BaSrLuAsO6 (F-43m)
functional: MACE-MPA-0 (machine-learned potential)
remark: doubtful: the cell and its end members may not have kept one structure
enthalpy of mixing ΔH_mix from the Fm-3m end members Ba2LuAsO6 and Sr2LuAsO6: 5.901 meV/atom